compound  case  functional  remark  result
gaseous Ru(PF3)3⁺  cation of: tris(trifluorophosphine)ruthenium  ωB97M-V//ωB97X-D3(BJ)  -  ground-state multiplicity 2
hydroxylated α-cristobalite SiO₂(101) with 4.9 single silanols per nm²  reaction O-H* + AlEt3 → O-AlEt2* + C2H6 (first ligand exchange), 1.63 nm² supercell  transition-state theory on rev-vdW-DF2//r2SCAN+rVV10  r2SCAN+rVV10 missed its lab check on barriers  log k (base 10, s⁻¹) referenced to the adsorbed state, T = 100 °C 7.1; log k (base 10, s⁻¹) referenced to the adsorbed state, T = 200 °C 8.3; log k (base 10, s⁻¹) referenced to the adsorbed state, T = 300 °C 9.1; log k (base 10, s⁻¹) referenced to the adsorbed state, T = 400 °C 9.6
amorphous InGaZnO4 (cooled at 3 K/ps)  O atom (bonded to 3 Ga; 2.77 Å from the defect) at an O vacancy (charge 0; the missing O was bonded to 2 Ga and 2 Zn; nearest metals Ga at 1.5 Å, Zn at 1.8 Å, Zn at 1.9 Å, Ga at 2.4 Å and Zn at 3.5 Å)  r²SCAN  such values missed their lab check; a learned potential made the glass  ¹⁷O quadrupolar coupling constant C_Q 6.33 MHz; asymmetry parameter η of the electric field gradient tensor 0.09
the gas-phase reaction [MoH5]2 → 2 MoH5  -  r2SCAN-D4//PBE0-D3(BJ)  not checked against measurements  298 K dissociation enthalpy 316.3 kJ/mol